1. Sc₃GaN₄ (Pmmm, No. 47), silicon atom occupying a nitrogen lattice site (site 4 of 5), 12.5% Si: r2SCAN+rVV10 calculated energy separation between the highest filled and lowest empty states 0.000 eV
2. Mn₂CoAl (F-43m, No. 216), niobium atom occupying a cobalt lattice site, 1 in 8: DFT (PBEsol) (remark: doubtful) calculated energy separation between the highest filled and lowest empty states 0.000 eV
3. AuCoF₆, 2D slab: DFT (PBEsol) calculated energy separation between the highest filled and lowest empty states 0.602 eV
4. trisodium bismuthide (P-3c1, No. 165), germanium atom occupying a bismuth lattice site, 1 in 6: hybrid DFT (HSE06) (remark: doubtful: the moment doesn't fit the electron count, so bands are partly filled on this k-mesh) calculated energy separation between the highest filled and lowest empty states 0.000 eV, total spin moment per cell 1.5 Bohr magnetons, maximum spin magnetic moment on a single atom 0.298 Bohr magnetons
5. Sn3Ge3Si8 (R3m), As substituting for Ge (site 3 of 3), 1 in 9: hybrid DFT (HSE06) calculated energy separation between the highest filled and lowest empty states 0.000 eV
6. In4GaAlN6 (R3), C substituting for N (next to 4 In), 1 in 12: r2SCAN+rVV10 calculated energy separation between the highest filled and lowest empty states 0.000 eV
7. In2AsSb (Pmc21): AM05 calculated energy separation between the highest filled and lowest empty states 0.000 eV
8. tetragonal strontium titanium trioxide, tungsten atom occupying a titanium lattice site, 1 in 8: DFT (LDA) calculated energy separation between the highest filled and lowest empty states 0.000 eV
9. TaNbAsP (Pc, No. 7), neutral arsenic vacancy (site 2 of 2), 32-atom cell: hybrid DFT (HSE06) calculated energy separation between the highest filled and lowest empty states 0.000 eV
10. HfZrS₃Te (P2/m, No. 10): N12 calculated energy separation between the highest filled and lowest empty states 0.000 eV
11. CsAg₃F₆ (P1, No. 1), mercury atom occupying a silver lattice site (site 1 of 3), 1 in 9: hybrid DFT (HSE06) calculated energy separation between the highest filled and lowest empty states 2.075 eV, total spin moment per cell 1 Bohr magnetons, maximum spin magnetic moment on a single atom 0.596 Bohr magnetons
12. Cs₂Bi₂O₅ (P1, No. 1), nitrogen atom occupying an oxygen lattice site (site 5 of 5), 10% N: DFT (PBEsol) calculated energy separation between the highest filled and lowest empty states 0.000 eV
13. In₂AlN₃ (P3m1, No. 156), neutral indium vacancy (site 2 of 4), 36-atom cell: DFT (PBEsol) calculated energy separation between the highest filled and lowest empty states 0.000 eV
14. Pb3SnSSe3 (Pmm2), As substituting for Se (site 2 of 3), 1 in 12: BEEF-vdW calculated energy separation between the highest filled and lowest empty states 0.000 eV
15. In₈P₃As₄Sb (R3m, No. 160): DFT (r2SCAN) calculated energy separation between the highest filled and lowest empty states 0.000 eV
16. CdHgZnTe₃ (P3m1, No. 156), copper atom occupying a cadmium lattice site (site 2 of 2), 1 in 8: DFT (PBEsol) calculated energy separation between the highest filled and lowest empty states 0.000 eV
17. Sb₂AsS₂ (C2/m, No. 12): vdW-DF-cx calculated energy separation between the highest filled and lowest empty states 0.102 eV
18. Ga₅Al₃Sb₈ (Cm, No. 8), selenium atom occupying an antimony lattice site (site 2 of 8), 1 in 24: r2SCAN+D3(BJ)-ATM calculated energy separation between the highest filled and lowest empty states 0.000 eV
19. Bi₃TeS₂ (P-3m1, No. 164): HISS calculated energy separation between the highest filled and lowest empty states 0.017 eV
20. CsCu₃S₂ (P-3m1, No. 164), chlorine atom occupying a sulfur lattice site, 1 in 12: r2SCAN0 calculated energy separation between the highest filled and lowest empty states 2.032 eV, total spin moment per cell 1 Bohr magnetons, maximum spin magnetic moment on a single atom 0.132 Bohr magnetons
21. Ti₁₁PbAl₄O₂ (Pm, No. 6), far pair: DFT (PBEsol) calculated energy separation between the highest filled and lowest empty states 0.000 eV
22. Li₅PS₄Cl₂ (Amm2, No. 38), bismuth atom occupying a sulfur lattice site (4-fold site), 6.25% Bi: hybrid DFT (HSE06) (remark: doubtful) calculated energy separation between the highest filled and lowest empty states 1.134 eV, total spin moment per cell 1 Bohr magnetons
23. K₄Ta₃BiO₁₂ (Im-3m, No. 229), titanium atom occupying a tantalum lattice site, 1 in 6: PBE0 calculated energy separation between the highest filled and lowest empty states 0.000 eV
24. Bi5Sb7 (Cm), neutral Sb-on-Bi antisite (site 1 of 3), 36-atom cell: DFT (PBEsol) calculated energy separation between the highest filled and lowest empty states 0.000 eV